crystal  case  theory  remark  result
In-Zn-O in the amorphous phase (In:Zn at. ratio 2:1)  In atom (bonded to 5 O; 3.85 Å from the defect) at interstitial H (charge -1; as a hydroxyl; nearest metals In at 2.5 Å, In at 2.8 Å, In at 2.8 Å, In at 3.1 Å and In at 3.4 Å)  HSE06 on r2SCAN geometries  such values missed their lab check, which had only other elements; a learned potential made the glass; metals trap two of the electrons, and in HSE06 such forms are almost never as stable as charge +1; includes a lasting rearrangement of the glass  C_Q(¹¹⁵In) 289 MHz
amorphous InGaZnO4 of low density (5.24 g/cm³)  In atom (bonded to 6 O at 2.07 to 2.24 Å), defect-free, quenched sample 1  r2SCAN meta-GGA  such values missed their lab check, which had only other elements; a learned potential made the glass  C_Q(¹¹⁵In) 186 MHz; asymmetry ηQ of the quadrupole coupling tensor 0.84